Simulation summary

Crystal  measured  Method  Remark  Result
Fm-3m KF(100) on P63/mmc BN(0001)  -  r2SCAN+rVV10 with HSE06 band edges  -  VBM of KF relative to BN -1.04 eV; CBM of KF relative to BN 1.84 eV
NaBr(110)/InS(010) interface, coincidence cell 2  -  r2SCAN+rVV10 with HSE06 band edges  -  VBM of NaBr relative to InS -1.70 eV; CBM of NaBr relative to InS 1.75 eV
P63/mmc InSe(0001) on Pbam Pb3O4(100), fit 2  -  r2SCAN+rVV10 with HSE06 band edges  -  VBM of InSe relative to Pb3O4 0.789 eV; CBM of InSe relative to Pb3O4 0.169 eV
R-3m KErS2(0001) on R-3m TlErS2(0001)  -  r2SCAN+rVV10 with HSE06 band edges  4f levels left out  VBM of KErS2 relative to TlErS2 -1.09 eV; CBM of KErS2 relative to TlErS2 0.298 eV
Ge(100)/GaSb(100) interface  the interface of Ge with GaSb: valence band offset = 0.2 eV (Ge's edge is the higher, photoemission), conduction band offset = 0.2 eV (Ge's edge is the higher, (110) face, amorphous Ge on GaSb(110), staggered gaps, photoemission)  r2SCAN+rVV10 with HSE06 band edges  -  VBM of Ge relative to GaSb 0.300 eV; CBM of Ge relative to GaSb 0.357 eV
NaI(100)/InGaSb2(001) [zincblende (100)] interface  -  r2SCAN+rVV10 with HSE06 band edges  -  VBM of NaI relative to InGaSb2 -2.82 eV; CBM of NaI relative to InGaSb2 1.53 eV
CaSe(100)/CaMg2As2(10-11) interface  -  r2SCAN+rVV10 with HSE06 band edges  -  VBM of CaSe relative to CaMg2As2 -1.17 eV; CBM of CaSe relative to CaMg2As2 -0.162 eV
CdP2(100)/MnSe(100) interface  -  r2SCAN+rVV10 with HSE06 band edges  -  VBM of CdP2 relative to MnSe -0.300 eV; CBM of CdP2 relative to MnSe -0.380 eV